Calculated properties

Ti5ZnSb2 (I4/mcm)
functional: hybrid DFT (HSE06)
DOS near EF (about ±0.4 eV): 0.581 states/eV per atom

ordered Zr₀.₆Ti₀.₄N (I4/mmm, #139), Va_Zr⁰ defect (site 1 of 2), 50-atom cell
functional: hybrid DFT (HSE06)
DOS near EF (about ±0.4 eV): 0.266 states/eV per atom

Mn₄CrSe₈ (R3̄m, #166)
functional: DFT (PBEsol)
DOS near EF (about ±0.4 eV): 0.564 states/eV per atom
spin polarisation in the vicinity of the Fermi level: -17.72 %
maximum local spin moment: 3.890 μ_B

HfTiGe (P31m, #157), Mo_Hf defect, 1 in 9
functional: DFT (r2SCAN)
DOS near EF (about ±0.4 eV): 0.478 states/eV per atom